First-principles data

gas-phase dissociative ionization e⁻ + Ru(EtCp)Et(CO) → Ru(EtCp)(CO)⁺ + C2H5 + 2 e⁻ | B2GP-PLYP-D3(BJ)//ωB97X-D3(BJ) (remark: not checked against measurements) | 0 K thermochemical threshold energy 9.33 eV
gas-phase electron-impact reaction e + Al(CF3)3 → Al(CF3)2⁺ + CF3 + 2e with rearrangement of the cation | B2GP-PLYP-D3(BJ)//ωB97X-D3(BJ) (remark: not checked against measurements) | 0 K thermochemical threshold energy 8.06 eV
I⁺ fragment ion production via e⁻ + SiHCl2I → SiHCl2 + I⁺ + 2e⁻ in the gas phase | PBE0-D3(BJ)//ωB97X-D3(BJ) (remark: not checked against measurements) | 0 K thermochemical threshold energy 13.47 eV
the gas-phase dissociative electron attachment e⁻ + InH(NEt2) → In(NEt2) + H⁻ | CCSD(T)//ωB97X-D3(BJ) (remark: not checked against measurements) | 0 K thermochemical threshold energy 0.27 eV
the gas-phase dissociative electron attachment e⁻ + GeMeBr3 → GeBr3 + CH3⁻ | r2SCAN-D4//ωB97X-D3(BJ) (remark: not checked against measurements) | 0 K thermochemical threshold energy 3.00 eV
the gas-phase dissociative ionization e⁻ + SnH(NH2) → SnH⁺ + NH2 + 2 e⁻ | CCSD(T)//ωB97X-D3(BJ) (remark: not checked against measurements) | 0 K thermochemical threshold energy 10.50 eV
dissociative electron attachment to gas-phase IrCl producing Ir⁻ and Cl | B2GP-PLYP-D3(BJ)//ωB97X-D3(BJ) (remark: not checked against measurements; includes a large, rough spin-orbit shift) | 0 K thermochemical threshold energy 1.96 eV
the gas-phase dissociative electron attachment e⁻ + mmp → CH3OCH2C(O)CH3 + CH3⁻, parent molecule: 1-methoxy-2-methyl-2-propoxyl radical | ωB97M-V//ωB97X-D3(BJ) (remark: not checked against measurements) | 0 K thermochemical threshold energy 0.18 eV
the gas-phase dissociative electron attachment e⁻ + InMe(OEt) → InMe⁻ + OEt | ωB97M-V//ωB97X-D3(BJ) (remark: not checked against measurements; a structure keeps a stray imaginary mode) | 0 K thermochemical threshold energy 1.67 eV
gas-phase dissociative ionization e⁻ + GaCl2(OPh) → GaCl(OPh) + Cl⁺ + 2 e⁻ | PBE0-D3(BJ)//ωB97X-D3(BJ) (remark: not checked against measurements) | 0 K thermochemical threshold energy 17.05 eV
gas-phase dissociative electron attachment e⁻ + Ga(CH2Ph)Cl2 → GaCl2 + CH2Ph⁻ | B2GP-PLYP-D3(BJ)//ωB97X-D3(BJ) (remark: not checked against measurements) | 0 K thermochemical threshold energy 1.87 eV
gas-phase dissociative ionization e⁻ + SiHMe3 → SiMe3 + H⁺ + 2 e⁻ | CCSD(T)//ωB97X-D3(BJ) (remark: not checked against measurements) | 0 K thermochemical threshold energy 17.61 eV
reaction SbBr2(NH2)(g) + e⁻ → SbBr(NH2)(g) + Br⁻(g) | ωB97M-V//ωB97X-D3(BJ) (remark: not checked against measurements) | 0 K thermochemical threshold energy -0.44 eV
gas-phase dissociative electron attachment e⁻ + GaH2Et → GaHEt + H⁻ | ωB97M-V//ωB97X-D3(BJ) (remark: not checked against measurements) | 0 K thermochemical threshold energy 2.64 eV
electron ionization of gaseous ZnH(SH) with neutral loss of ZnH to leave SH⁺ and 2 free electrons | B2GP-PLYP-D3(BJ)//ωB97X-D3(BJ) (remark: not checked against measurements) | 0 K thermochemical threshold energy 13.91 eV
gas-phase dissociative electron attachment e⁻ + W(NtBu)2 → W(NtBu)⁻ + NtBu | ωB97M-V//ωB97X-D3(BJ) (remark: not checked against measurements; spin-contaminated) | 0 K thermochemical threshold energy 4.62 eV
gas-phase dissociative ionization e⁻ + AcOnBu → CH3C(O)OCH2⁺ + nPr + 2 e⁻, parent molecule: butyl acetate | B2GP-PLYP-D3(BJ)//ωB97X-D3(BJ) (remark: this method's mean absolute error is over its lab check's limit) | 0 K thermochemical threshold energy 10.78 eV
Br⁺ fragment ion production via e⁻ + IrO2Br → IrO2 + Br⁺ + 2e⁻ in the gas phase | r2SCAN-D4//ωB97X-D3(BJ) (remark: not checked against measurements) | 0 K thermochemical threshold energy 15.15 eV
gas-phase ion-pair formation e⁻ + TiCp2Me → TiCp2⁺ + CH3⁻ + e⁻ | PBE0-D3(BJ)//ωB97X-D3(BJ) (remark: not checked against measurements) | 0 K thermochemical threshold energy 7.88 eV
the gas-phase dissociative electron attachment e⁻ + ZnMe(OEt) → Zn(OEt)⁻ + CH3 | ωB97M-V//ωB97X-D3(BJ) (remark: not checked against measurements) | 0 K thermochemical threshold energy 1.54 eV
gas-phase dissociative ionization e⁻ + RhCp(cod) → RhCp + cod⁺ + 2 e⁻, cod: 1,5-cyclooctadiene | ωB97M-V//ωB97X-D3(BJ) (remark: not checked against measurements) | 0 K thermochemical threshold energy 11.91 eV
the gas-phase ion-pair formation e⁻ + InMe3(CO) → InMe2(CO)⁺ + CH3⁻ + e⁻ | CCSD(T)//ωB97X-D3(BJ) (remark: not checked against measurements) | 0 K thermochemical threshold energy 8.33 eV
gas-phase ion-pair formation e⁻ + SnMe3(OiPr) → SnMe3⁻ + OiPr⁺ (rearranged) + e⁻ | B2GP-PLYP-D3(BJ)//ωB97X-D3(BJ) (remark: not checked against measurements) | 0 K thermochemical threshold energy 7.66 eV
reaction SbCl2(NCO)(g) + e⁻ → SbCl(NCO)(g) + Cl⁻(g) | B2GP-PLYP-D3(BJ)//ωB97X-D3(BJ) (remark: not checked against measurements) | 0 K thermochemical threshold energy -0.16 eV
electron ionization of gaseous FeCl2(CO) with neutral loss of FeCl2 to leave CO⁺ and 2 free electrons | PBE0-D3(BJ)//ωB97X-D3(BJ) (remark: not checked against measurements) | 0 K thermochemical threshold energy 14.55 eV
gas-phase EI fragmentation Sn(NH2) + e⁻ → [NH2]⁺ + Sn + 2e⁻ | ωB97M-V//ωB97X-D3(BJ) (remark: not checked against measurements; an atom's spin-orbit lowering may be too small) | 0 K thermochemical threshold energy 14.13 eV
H⁺ fragment ion production via e⁻ + FeH2(CO)2 → FeH(CO)2 + H⁺ + 2e⁻ in the gas phase | ωB97M-V//ωB97X-D3(BJ) (remark: not checked against measurements; a ground state's spin is unsure) | 0 K thermochemical threshold energy 15.94 eV
the gas-phase dissociative ionization e⁻ + MoCl3(OtBu) → MoCl2(OtBu) + Cl⁺ + 2 e⁻ | B2GP-PLYP-D3(BJ)//ωB97X-D3(BJ) (remark: not checked against measurements) | 0 K thermochemical threshold energy 16.38 eV
gas-phase DEA reaction SnClI3 + e⁻ → SnI3⁻ + Cl | PBE0-D3(BJ)//ωB97X-D3(BJ) (remark: not checked against measurements) | 0 K thermochemical threshold energy -0.48 eV
gas-phase dissociative electron attachment e⁻ + MoO2Cl(OtBu) → MoO2Cl + OtBu⁻ | B2GP-PLYP-D3(BJ)//ωB97X-D3(BJ) (remark: not checked against measurements) | 0 K thermochemical threshold energy 2.79 eV
gas-phase dissociative ionization e⁻ + MoCp(OMe) → MoCp⁺ + OCH3 + 2 e⁻ | B2GP-PLYP-D3(BJ)//ωB97X-D3(BJ) (remark: not checked against measurements) | 0 K thermochemical threshold energy 10.76 eV
gas-phase dissociative ionization e⁻ + Mo(cod)(CO)4 → Mo(cod)(CO)3 + CO⁺ + 2 e⁻, cod: 1,5-cyclooctadiene | r2SCAN-D4//ωB97X-D3(BJ) (remark: not checked against measurements) | 0 K thermochemical threshold energy 15.45 eV